First-principles data

Crystal; Symmetry; Method; Magnitude of the spin contribution to the vanadium magnetic moment in the presence of SOC [Bohr magnetons]
V2Ni5Pt2; P-1; DFT (r2SCAN); 0.27